When gaseous Mo(PF3)2 (name: bis(trifluorophosphine)molybdenum) is calculated with ωB97M-V//ωB97X-D3(BJ) (remark: not checked against measurements; a ground state's spin is unsure), the vertical ionization energy is 7.56 eV, the adiabatic ionization energy is 6.66 eV, the vertical electron affinity is 1.26 eV and the adiabatic electron affinity is 1.65 eV.
When gaseous SiHFClBr (name: bromochlorofluorosilane) is calculated with r2SCAN-D4//ωB97X-D3(BJ) (remark: this method's mean absolute error is over its lab check's limit), the vertical ionization energy is 11.10 eV.
When gaseous TaO2Cl (name: chlorodioxotantalum) is calculated with ωB97M-V//ωB97X-D3(BJ) (remark: not checked against measurements), the vertical ionization energy is 10.82 eV, the adiabatic ionization energy is 10.49 eV, the vertical electron affinity is 2.62 eV, the adiabatic electron affinity is 2.77 eV and the anion vertical detachment energy is 2.98 eV.
We ran r2SCAN-D4//ωB97X-D3(BJ) on gaseous SiH(OEt) (name: ethoxohydridosilicon) (remark: not checked against measurements) and found that its vertical ionization energy is 8.61 eV, its adiabatic ionization energy is 8.03 eV, its vertical electron affinity is 0.41 eV, its adiabatic electron affinity is 0.59 eV and its anion vertical detachment energy is 0.70 eV.
We ran CCSD(T)//ωB97X-D3(BJ) on gaseous AuCl(C2H4) (name: chloro(ethylene)gold) (remark: not checked against measurements) and found that its vertical ionization energy is 9.78 eV, its adiabatic ionization energy is 9.74 eV, its vertical electron affinity is 0.05 eV, its adiabatic electron affinity is 0.82 eV and its anion vertical detachment energy is 2.18 eV.
We ran PBE0-D3(BJ)//ωB97X-D3(BJ) on gaseous SOBr2 (name: thionyl bromide) (remark: not checked against measurements) and found that its vertical ionization energy is 10.42 eV, its adiabatic ionization energy is 10.12 eV, its vertical electron affinity is 1.19 eV, its adiabatic electron affinity is 2.73 eV and its anion vertical detachment energy is 4.41 eV.
When gaseous SnClI3 (name: chlorotriiodotin) is calculated with ωB97M-V//ωB97X-D3(BJ) (remark: not checked against measurements), the vertical ionization energy is 9.83 eV, the adiabatic ionization energy is 9.41 eV and the adiabatic electron affinity is 2.72 eV.
When gaseous CF3NF2 (name: pentafluoromethylamine) is calculated with B2GP-PLYP-D3(BJ)//ωB97X-D3(BJ), the vertical ionization energy is 12.60 eV and the adiabatic ionization energy is 11.29 eV.
When gaseous RhCp(CO)(py) (name: carbonyl(cyclopentadienyl)(pyridine)rhodium) is calculated with PBE0-D3(BJ)//ωB97X-D3(BJ) (remark: not checked against measurements), the vertical ionization energy is 6.15 eV, the adiabatic ionization energy is 5.95 eV, the vertical electron affinity is 0.15 eV, the adiabatic electron affinity is 0.48 eV and the anion vertical detachment energy is 0.57 eV.
We ran r2SCAN-D4//ωB97X-D3(BJ) on gaseous CrO2Br (name: bromodioxochromium) (remark: not checked against measurements; the double hybrid and the other functionals disagree) and found that its vertical ionization energy is 10.37 eV.
We ran B2GP-PLYP-D3(BJ)//ωB97X-D3(BJ) on gaseous SnH2(CO) (name: carbonyldihydridotin) (remark: not checked against measurements) and found that its vertical ionization energy is 8.59 eV, its adiabatic ionization energy is 8.14 eV, its adiabatic electron affinity is 0.69 eV and its anion vertical detachment energy is 1.17 eV.
We ran CCSD(T)//ωB97X-D3(BJ) on gaseous Y(OH) (name: hydroxoyttrium) (remark: not checked against measurements) and found that its vertical ionization energy is 6.27 eV and its adiabatic ionization energy is 6.24 eV.
When gaseous Zn(nBu) (name: butylzinc) is calculated with PBE0-D3(BJ)//ωB97X-D3(BJ) (remark: not checked against measurements), the vertical ionization energy is 6.93 eV, the adiabatic ionization energy is 6.74 eV, the vertical electron affinity is 0.61 eV, the adiabatic electron affinity is 0.72 eV and the anion vertical detachment energy is 0.78 eV.
We ran PBE0-D3(BJ)//ωB97X-D3(BJ) on gaseous P(CF3)3 (name: tris(trifluoromethyl)phosphine) and found that its vertical ionization energy is 11.35 eV.
We ran PBE0-D3(BJ)//ωB97X-D3(BJ) on gaseous SbClBr2 (name: dibromochloroantimony) (remark: not checked against measurements) and found that its vertical ionization energy is 9.97 eV, its adiabatic ionization energy is 9.81 eV, its vertical electron affinity is 0.67 eV, its adiabatic electron affinity is 2.02 eV and its anion vertical detachment energy is 3.60 eV.
When gaseous PH(SiH3) (name: hydrido(silyl)phosphorus) is calculated with ωB97M-V//ωB97X-D3(BJ) (remark: not checked against measurements), the vertical ionization energy is 9.27 eV, the adiabatic ionization energy (the cation is rearranged) is 7.64 eV, the vertical electron affinity is 1.68 eV, the adiabatic electron affinity is 1.85 eV and the anion vertical detachment energy is 1.98 eV.